| Compound | Space group | Case | Functional | Result |
|---|---|---|---|---|
| tetragonal BeAg2GeO4 | I-4, tetragonal | - | SevenNet-0 (machine-learned potential) | lowest Γ-point phonon frequency excluding acoustic modes (imaginary reported as negative) 52.77 cm⁻¹ |
| rhombohedral MgZn4S3Te2 | R3m, rhombohedral | - | PET-OMat-S (machine-learned potential) | lowest Γ-point phonon frequency excluding acoustic modes (imaginary reported as negative) 25.97 cm⁻¹ |
| hexagonal BaCaNH | P6_3mc, hexagonal | - | DFT (PBEsol) | lowest Γ-point phonon frequency excluding acoustic modes (imaginary reported as negative) 68.45 cm⁻¹ |
| PtNiAl2 | I-4m2 | - | DFT (PBEsol) | lowest Γ-point phonon frequency excluding acoustic modes (imaginary reported as negative) 142.1 cm⁻¹ |
| rhombohedral HgMgSe2 | R3m, rhombohedral | - | DFT (PBEsol) | lowest Γ-point phonon frequency excluding acoustic modes (imaginary reported as negative) 31.51 cm⁻¹ |
| monoclinic Hg3SbI3 | Pm, monoclinic | - | DFT (PBEsol) | lowest Γ-point phonon frequency excluding acoustic modes (imaginary reported as negative) 10.52 cm⁻¹ |
| Zn2Si2Bi3Sb | C2 | - | r2SCAN meta-GGA | lowest Γ-point phonon frequency excluding acoustic modes (imaginary reported as negative) 40.89 cm⁻¹ |
| tetragonal In3PtAu2 | P4/mmm, tetragonal | - | DFT-LDA | lowest Γ-point phonon frequency excluding acoustic modes (imaginary reported as negative) 44.86 cm⁻¹ |
| orthorhombic TaVGe | Imma, orthorhombic | - | DFT (PBEsol) | lowest Γ-point phonon frequency excluding acoustic modes (imaginary reported as negative) 98.53 cm⁻¹ |
| monoclinic Sr3Al2Cd4 | C2/m, monoclinic | - | r2SCAN meta-GGA | lowest Γ-point phonon frequency excluding acoustic modes (imaginary reported as negative) 34.80 cm⁻¹ |
| tetragonal NbAlN | P4/nmm, tetragonal | - | BEEF-vdW | lowest Γ-point phonon frequency excluding acoustic modes (imaginary reported as negative) 140.7 cm⁻¹ |
| tetragonal Sr4Ga2C | I4_1/amd, tetragonal | - | SevenNet-l3i5 (machine-learned potential) | lowest Γ-point phonon frequency excluding acoustic modes (imaginary reported as negative) 38.08 cm⁻¹ |
| cubic SrWF6 | Fm-3m, cubic | started as Fm-3m | vdW-DF-cx | lowest Γ-point phonon frequency excluding acoustic modes (imaginary reported as negative) -65.36 cm⁻¹ |
| tetragonal Li2TlAsS4 | I-42m, tetragonal | - | DFT (PBEsol) | lowest Γ-point phonon frequency excluding acoustic modes (imaginary reported as negative) 49.85 cm⁻¹; ⟨ε∞⟩ 6.767; strong optical absorption onset E_onset at 10 μm⁻¹ 2.603 eV; R(589 nm) 25.62 %; n at 589 nm 3.024; optical extinction coefficient at a wavelength of 589 nm 0.261 |
| tetragonal Ba2Al7Sn | P-4m2, tetragonal | - | PET-OMat-S (machine-learned potential) | lowest Γ-point phonon frequency excluding acoustic modes (imaginary reported as negative) 61.56 cm⁻¹ |
| monoclinic FeInO4 | P2_1/c, monoclinic | - | MACE-MPA-0 (machine-learned potential) | lowest Γ-point phonon frequency excluding acoustic modes (imaginary reported as negative) 88.78 cm⁻¹ |